DFT results

Within DFT-r2SCAN, an a-Si0.6Zn0.4O1.6/gallium nitride stack (remark: a learned potential made the glass) is found to have an insulator density of 3.033 g/cm3 and an electronic contribution to the insulator's dielectric constant of 2.444.

Within r2SCAN+rVV10, R-3 MnTiO3(01-12) on Cm AlGa3N4(010) [wurtzite (11-20)] is found to have a W_sep of 2.75 J/m², a shortest interfacial contact distance of 1.83 Å and a potential step due to the interface dipole of -0.41 eV.

Within r2SCAN+rVV10 with HSE06 band edges, orthorhombic strontium hydride (011) on top of cubic zinc telluride (110) is found to have an Ev(SrH2) - Ev(ZnTe) of -1.24 eV and an Ec(SrH2) - Ec(ZnTe) of 0.93 eV.

P-4m2 AlInP2(100) [zincblende (110)] on P42/mnm GeO2(110) was studied in r2SCAN+rVV10, where its W_sep equals 1.05 J/m², its shortest interfacial contact distance equals 1.72 Å and its potential step due to the interface dipole equals -1.15 eV.

a cadmium/silicon(110) stack was studied in r2SCAN with HSE06 band edges, where its n-type Schottky barrier height equals 0.70 eV and its p-type Schottky barrier height equals 0.42 eV. In the lab, Cd on Si shows a Schottky barrier for electrons of 0.78 eV (n-type Si, electrochemically deposited polycrystalline metal, I-V).

the BaTi0.25Ge0.75O3/lanthanum scandate heterojunction, (001) orientation, at the in-plane lattice constant of BaTi0.25Ge0.75O3 was studied in a dielectric-dependent hybrid + SOC (remark: this method failed a lab check: barrier for electrons), where its Ec(LaScO3) - Ec(BaTi0.25Ge0.75O3) equals 3.161 eV.

Within r2SCAN with HSE06 band edges, a TiGa3/boron arsenide (001) stack (remark: this method failed its lab check) is found to have an n-type Schottky barrier height of 1.14 eV and a p-type Schottky barrier height of 0.62 eV.

Within r2SCAN with hybrid band edges, an a-Hf0.5La0.5O1.5N0.17/4H-SiC stack (remark: a learned potential made the glass; this method failed a lab check: barrier for electrons) is found to have an Ec(Hf0.5La0.5O1.5N0.17) - Ec(4H-SiC) of 0.431 eV.

amorphous Nd0.5Zn0.5O0.91N0.23 on monolayer WSe2 was studied in dielectric-dependent PBE0 (remark: a learned potential made the glass; this method failed its lab check; 4f levels left out), where its computed Eg of the dielectric equals 3.136 eV.

Within r2SCAN+rVV10, the cubic lanthanum nitride (100)/orthorhombic yttrium scandate (100) interface is found to have a W_sep of 1.04 J/m², a shortest interfacial contact distance of 2.26 Å and a potential step due to the interface dipole of -0.70 eV.

Within DFT-r2SCAN, a titanium diboride/gallium nitride (0001) stack is found to have an interfacial energy of 1.50 J/m².

Within HSE06 + SOC, the In0.625Al0.375Sb/indium antimonide heterojunction, (001) orientation, at the in-plane lattice constant of In0.75Al0.25Sb is found to have an Ec(InSb) - Ec(In0.625Al0.375Sb) of -0.392 eV, an Ev(In0.625Al0.375Sb) - Ev(InSb) of -0.187 eV, a computed bandgap of In0.625Al0.375Sb of 0.682 eV and a computed bandgap of InSb of 0.103 eV.

amorphous Be2Y2O5 on monolayer MoS2 was studied in dielectric-dependent PBE0 (remark: a learned potential made the glass; this method failed its lab check), where its computed Eg of the dielectric equals 6.578 eV.

the orthorhombic Ag3Sn(001)/orthorhombic AgCu2PS4(110) interface was studied in r2SCAN+rVV10, where its shortest interfacial contact distance equals 2.69 Å and its potential step due to the interface dipole equals -0.24 eV.

Within r2SCAN+rVV10, the orthorhombic calcium metaniobate (100)/trigonal Ba5Nb4O15(0001) interface is found to have a W_sep of 1.59 J/m², a shortest interfacial contact distance of 2.29 Å and a potential step due to the interface dipole of -1.28 eV.

gold(001) on sinoite-structured disilicon dinitride oxide (110) was studied in r2SCAN+rVV10 with HSE06 band edges, where its n-type Schottky barrier height equals 4.52 eV.